Simulation summary

CoCu (No. 166), Al-on-Co substitution (AlCo), 12.5% Al doping by PBEsol => a-axis lattice constant 2.474 Å, c lattice constant 12.49 Å, average of the 12 shortest interatomic distances from the doping site 2.509 Å, change in average atomic volume 1.473 %